Computed values

At the r2SCAN level, N(O) in HfO4Zr (Pc, No. 7) (O site, 1 Hf + 2 Zr neighbours at a mean 2.11 Å, net moment 0 μB at charge +3 and 1 μB at charge +2, metastable form at charge +2) (remark: it has rearranged away from the named sites; the carrier changes its orbital on the way; one vibration describes it poorly; from an extrapolated curve; such barriers missed their lab check, and real ones can be far lower) shows a classical activation energy for electron capture at charge +3, from the CC diagram of 0.00 eV and a Marcus barrier for electron capture in charge state +3 of 0.10 eV.
According to r2SCAN+rVV10 on rev-vdW-DF2 geometries, an ordered monolayer of the thiol C10H5F17S (R-SH → RS* + ½ H2, R = 1H,1H,2H,2H-perfluorodecyl) on clean Rh(111) (coverage 3.22 molecules nm⁻², 2 per surface cell) (remark: not checked against measurements) has a monolayer formation energy per molecule from the uncoated substrate and the vapor (negative values favorable) of -3.02 eV and a work function of the bare surface of 5.24 eV.
According to r2SCAN, diffusion of tantalum-site titanium via tantalum vacancies in bcc Ta (path: the lowest for long-range travel) has a barrier height for migration of 0.83 eV.
According to HSE06, Zr on Al's site next to Zr on Al's site in alpha-Al2O3 (R-3c) (charge -1, spin 1/2, about Ci symmetry, nucleus: Al with 6 O at 1.83 to 2.11 Å, 2.77 Å from the atom with the most spin, mean of 2 alike) (remark: the isotropic part lacks core polarization) has an isotropic ²⁷Al HFCC of 5.25 MHz and a ²⁷Al anisotropic hyperfine constant b (A∥ = a + 2b) of 0.71 MHz.
According to DD-RSH-CAM, Zn on Pb's site in PbZrO3 (Pbam) (on the 4g site with 4 O neighbours at a mean 2.50 Å) (remark: this charge state isn't settled) has a nearest-neighbour Zn–O distance, charge state +2 of 2.01 angstrom, a Zn displacement from the ideal lattice site, charge state +2 of 0.74 angstrom, a nearest-neighbour Zn–O distance, charge state 0 of 2.00 angstrom, a Zn displacement from the ideal lattice site, charge state 0 of 0.53 angstrom, a nearest-neighbour Zn–O distance, charge state -2 of 2.95 angstrom and a Zn displacement from the ideal lattice site, charge state -2 of 0.33 angstrom.
At the ωB97X-D3(BJ) level, the product complex of the gas-phase ligand exchange Rh(C2H4)2(acac) + Si2H6 → RhH(C2H4)2 + CH3C(O)CHC(CH3)OSiH2SiH3 (singlet; acac: acetylacetonate) shows a Mayer bond order for the additional inter-reactant Rh-H bond of 0.50, a d(C–Si) of the additional bond between the reactants of 2.81 angstrom, a Mayer bond order for the additional inter-reactant C-Si bond of 0.16 and a Σq_Hirshfeld (atoms of reactant 1) of 0.29 e.
According to rev-vdW-DF2, solid Ti(C9H19O4Si2)2(OSiMe3)2 (C9H19O4Si2 has SMILES C[Si](C)(C)OC(=O)C=C([O-])O[Si](C)(C)C) (molecular solid, space group: C2/c, formula units per primitive cell: 2, packing: hypothetical, from the Zr analog) (remark: this method missed its lab check on differences between like compounds; probably too high, as the crystal has no thermal expansion or disorder) has a ΔS_sub(298 K, 1 bar) of 285 J/(mol K).
According to r2SCAN+rVV10, the etch step (*Si)CH3 + H(g) → *Si• + CH4(g) (H• breaking the last C-Si back bond, from the C side; once the site has reacted with 2 H2) on 4H-SiC(000-1), with one H on each top C atom (0.98 nm² cell) (remark: may include the relief of strain in an etched pit; on the hexagonally stacked one of this polytype's two terraces) has a highest occupied energy level of the slab relative to vacuum after the reaction step and removal of any gaseous product of -2.29 eV, an E_LUMO − E_vac of the slab (after the step, any gaseous product desorbed) of -1.34 eV and a post-reaction outward dipole of the simulation cell minus that of the pre-reaction surface (any gas-phase product excluded) of 0.06 e Å.
At the LAK on r2SCAN geometries level, an O atom (bonded to 2 Ga and 1 Zn; 3.14 Å from the defect) at interstitial H (charge +1; as a hydroxyl; nearest metals Ga at 2.4 Å, Ga at 2.5 Å, Zn at 2.8 Å, In at 3.4 Å and Zn at 3.5 Å) in amorphous In-Ga-Zn oxide (In:Ga:Zn = 1:3:6) (remark: such values missed their lab check; a learned potential made the glass) shows a ¹⁷O QCC (C_Q) of 4.49 MHz.
At the HSE06 level, H on Te's site in rhombohedral Bi2Te3 (R-3m) (on the 6c site with 3 Bi + 2 Te neighbours at a mean 3.36 Å, with the pure elements as reservoirs) (remark: not checked against measurements) shows a defect formation energy at mid-gap of 1.58 eV, a preferred defect charge q with the electron chemical potential at mid-gap of 1 e, a ΔEf(q = +1) with the Fermi energy at the VBM of 1.15 eV and a ΔEf(q = -3) with the Fermi energy at the VBM of 3.63 eV.
At the B3LYP-D4/C-PCM level, the intermediate in the aqueous cleavage of the Ge-Si bond of Ge(SiH3)(OH)2-SiH3 (a cluster model of SiGe) by HF (2 further explicit waters, etchant at 1 mol/L, direct path with no adduct; at this point: with the bond broken and a new group on the center) shows a Ge–Si(leaving group) distance of 4.117 angstrom, a length of the new Ge-F bond of 1.792 angstrom and an angle between the newly formed bond and the leaving-group bond of 127 degrees.
At the r2SCAN ΔSCF on r2SCAN+rVV10 geometries level, a B atom (in BF2; bonded to 2 F, and to Ge of the surface) of reacted BF3 (split into BF2 (on Ge) and F (on Si)) on bare Si0.5Ge0.5(100) slab with surface dimers buckled in a p(2 × 2) pattern (coverage 0.82 × 10¹⁴ cm⁻²) (remark: its lab check passed, but had no case like this; one random arrangement of the alloy; other products may be lower; less sure, as electrons probably drifted into a level that the hole pulls down) shows a B 1s binding energy (referenced to the vacuum level of the adsorbate-free surface, calibrated to one measured line) of 197.52 eV.
At the r2SCAN level, the bound Br–vacancy pair, with the vacancy on the Zr site, in NZr (Fm-3m, No. 225) (bromine with 6 N and 4 Zr in its coordination shell) shows a d_min(Br-N) of 2.39 angstrom, a d_min(Br-Zr) of 2.78 angstrom and a distance from Br to the nearest ideal Zr lattice site (vacant) of 0.46 angstrom.
At the r2SCAN-D4//ωB97X-D3(BJ) level, the homogeneous gas-phase protolytic reaction between Ta(CH3)3Cl2 and CH3OH producing Ta(CH3O)(CH3)2Cl2 and CH4 (remark: the same calculation in ωB97M-V missed its lab check on transition metals' reaction enthalpies) shows an enthalpy change of the reaction at 298 K of -182.5 kJ/mol.
At the PBEsol on r2SCAN geometries level, Pt_i in amorphous ZrB2 (geometry-optimized from the largest cavities, site average) (remark: not checked against measurements; a learned potential made the glass) shows a solution energy with bulk platinum as the reference state of -0.93 eV.
At the PBEsol on rescaled r2SCAN geometries level, the substitutional-interstitial V-N pair (V on the Cu site) in Cu (Fm-3m, No. 225) (supercell with 108 lattice sites) (remark: not checked against measurements) shows a maximum binding energy among the configurations examined (attraction positive) of 1.580 eV.
According to r2SCAN+rVV10, a neutral Sb atom on Si's site in clean Si(001)-2×1, with its top layer of As (2.36 nm² cell) (remark: includes a rearrangement of the surface) has a d̄(Sb–host), third layer, under-row site of 2.53 angstrom.
According to HSE06 on r2SCAN geometries, an O atom (bonded to 3 Ga; 3.28 Å from the defect) at interstitial H (charge -1; as H on metal; nearest metals Ga at 1.5 Å, Ga at 2.7 Å, Ga at 2.8 Å, Ga at 2.9 Å and Ga at 3.1 Å) in amorphous In-Ga oxide (In:Ga = 1:5) (remark: such values missed their lab check; a learned potential made the glass; usually not the lowest form at this charge; the sign means little, as η is near 1) has a ¹⁷O QCC (C_Q) of -5.29 MHz.
At the r2SCAN+rVV10 level, the Ni_5 cluster on the clean wurtzite ZnO(10-10) surface (lowest-energy structure found, unreacted with the surface) (remark: this method missed its lab check; the intact adatom is only metastable) shows an energy gain per atom on clustering of isolated adatoms (positive if clustering is favorable) of 0.85 eV.
According to HISS, oxygen vacancy (V_O) in amorphous tin zinc oxide with Sn:Zn = 1:1 (remark: a learned potential made the glass; leaves out levels buried in the valence band; some of its traps are shallow in r2SCAN, and may ionise in a larger cell) has a standard deviation over sites of the occupied Kohn-Sham defect level, charge 0 of 0.57 eV.
According to r2SCAN, a Ga atom (bonded to 4 O; 3.34 Å from the defect) at an O vacancy holding one H (charge -1; as H on metal; the missing O was bonded to 2 Ga and 2 Zn; nearest metals Ga at 1.6 Å, Ga at 2.1 Å, Zn at 2.4 Å, Zn at 3.3 Å and Zn at 3.4 Å) in amorphous oxide of Ga and Zn in the atomic ratio 2:1 (remark: such values missed their lab check; a learned potential made the glass; metals trap two of the electrons; includes a lasting rearrangement of the glass) has a C_Q(⁷¹Ga) of 12.4 MHz and an electric-field-gradient (EFG) asymmetry η of 0.38.
According to ωB97X-D3(BJ), the gas-phase RhH(PF3)3 + SiH4 → RhH2(SiH3)(PF3)3 oxidative addition transition state (spin multiplicity 1, reaction step 2/2) has an unsigned imaginary frequency νi of 69 1/cm and a Σq_Hirshfeld (atoms of reactant 1) of 0.01 e.
At the PBEsol on r2SCAN geometries level, Rh(Ni) in NiSi2 (Fm-3m, No. 225) (Δμi ≤ 0 and vacancy E_f ≥ 0 as the only bounds on the rich limits, no limits from other compounds) (remark: not checked against measurements) shows a defect formation energy of dissolved Rh, Ni-rich chemical potentials, bulk Rh reference of -0.56 eV and a defect formation energy of dissolved Rh, Si-rich chemical potentials, bulk Rh reference of -1.92 eV.
According to PBEsol on HSE06 geometries, Be on Al's site next to S on N's site in wurtzite AlN (P63mc) (charge +1, spin 1/2, about Cs symmetry, nucleus: Al with 4 N at 1.89 to 1.90 Å, 1.9 Å from the atom with the most spin) (remark: the isotropic part lacks core polarization) has an isotropic ²⁷Al HFCC of -20.3 MHz and a ²⁷Al anisotropic hyperfine constant b (A∥ = a + 2b) of 0.60 MHz.
According to HSE06 ΔSCF on r2SCAN geometries, an In atom (with a share of the trapped electrons; neighbours O at 2.12, 2.17, 2.19 and 2.29 Å; nearest metal In at 2.88 Å; 2.2 Å from the defect) at an O vacancy holding one H (charge -1; as H on metal; the missing O was bonded to 2 In and 1 Zn; nearest metals Zn at 1.9 Å, In at 2.1 Å, In at 2.2 Å, Zn at 2.6 Å and Zn at 2.9 Å) in amorphous oxide of In and Zn in the atomic ratio 1:3 (remark: not checked against measurements; a learned potential made the glass; it may ionize in a larger cell; metals trap two of the electrons, and in HSE06 such forms are almost never as stable as charge +1; without the cell's charged background, about 0.2 eV higher per unit of positive charge) has a XPS chemical shift ΔEb of the In 3d level relative to its mean in the defect-free film of -0.67 eV.
According to r2SCAN+rVV10, the band of the C-C stretch of CH bonded to two C and Ru (the 3rd highest in wavenumber of 5 such; one mode per cell) at the reacting site after the step RuCp2 → Ru(C5H5)* + C5H5* on bare Ru(0001) (1.0 nm² cell) (remark: not checked against measurements; the product may have lower forms) has an absolute IR intensity A per cell (E-field perpendicular to the surface) of 3.5 km/mol.
According to r2SCAN, two H at a single O vacancy site in amorphous In Ga oxide with In and Ga in the atomic ratio 1:1 (per-site values, averaged) (remark: a learned potential made the glass; not checked against measurements) has a lowest barrier for a single H hop between metal atoms, charge state 0 of 1.06 eV.
According to transition-state theory on HSE06-D3(BJ)//r2SCAN+rVV10 with a ωB97M-V cluster correction, the reaction Si-H* + Cu(hfac)(vtms) → Si-Cu(vtms)* + Hhfac (ligand exchange on a hydrogen-ended surface; vtms = vinyltrimethylsilane) on Si(100)-2×1 slab with the dangling bond of every dimer atom saturated by one H (1.18 nm² surface cell) (remark: not checked against measurements; crowded by its periodic images; the products lie above the transition state) has a log10 of the first-order rate constant in s⁻¹ for barrier crossing from the adsorbed state at 100 °C of -1.9, a log10 of the first-order rate constant in s⁻¹ for barrier crossing from the adsorbed state at 200 °C of 1.3, a log10 of the first-order rate constant in s⁻¹ for barrier crossing from the adsorbed state at 300 °C of 3.4 and a log10 of the first-order rate constant in s⁻¹ for barrier crossing from the adsorbed state at 400 °C of 4.9.
According to LAK on r2SCAN geometries, an O atom (bonded to 3 In at 2.08 to 2.17 Å) in a-In2O3 (defect-free quenched configuration #6) (remark: such values missed their lab check; a learned potential made the glass) has a ¹⁷O QCC (C_Q) of 3.54 MHz.
According to r2SCAN, diffusion of the pair of substitutional Ag and a vacancy on Ni sites in bulk CsCl-type NiAl (remark: not checked against measurements) has a migration energy (Em) of 2.73 eV.
According to r2SCAN ΔSCF on r2SCAN+rVV10 geometries, a surface O atom (bonded to 3 La, and to Al of the adsorbate; 0.3 Å below the adsorbate-free surface's top heavy atom) beside the adsorbed product of the step O-H* + AlCl3 → O-AlCl2* + HCl on hydroxylated hexagonal La2O3(0001), with 10.0 OH per nm² (coverage 0.83 per nm²) (remark: its lab check passed, but had no case like this; one of several forms of this termination; the surface is metastable, as it has a lower form; the substrate's O line converged slowly; the product may have lower forms) has an initial-state component of the O 1s binding energy shift with respect to the substrate line of 0.09 eV.
At the optB88-vdW//rev-vdW-DF2 level, the reaction Mo(CH2CHCH2)Cp(CO)2* → MoCp(CO)2* + CH2CHCH2* on Mo(321) precovered with 6.6 CO per nm² (1.67 nm² surface supercell) (remark: the same calculation in rev-vdW-DF2 missed its lab check on clean surfaces' barriers; the barrier may be far too high, as the path may not begin at the reactant's lowest pose; the clean surface was searched harder than the layer; the saddle is mainly another motion than the bond's breaking; the clean surface's value is doubtful; it binds differently on the clean surface) shows a change in apparent activation energy relative to the clean surface, both measured from the gas phase of 1.65 eV.